{"formula": "HfSn2S3Se3", "case": "sheet", "xc": "HSE06 hybrid DFT", "remark": "doubtful", "E_vac − E_CBM [eV]": 5.28}
{"formula": "KCl", "case": "(110) film, about 11 Å thick, with Na for the outermost K", "xc": "PBE0@PBE", "E_vac − E_CBM [eV]": 1.80}
{"formula": "Ge3Si", "sg": "R3m", "case": "(11-20)-oriented surface, hydrogen-terminated film, 7.9 Å thick", "xc": "MS2", "E_vac − E_CBM [eV]": 3.24}
{"formula": "GeSi3", "sg": "P2/m", "case": "(100)-oriented surface, hydrogen-terminated film, 6.4 Å thick", "xc": "HSE06@PBE", "E_vac − E_CBM [eV]": 3.21}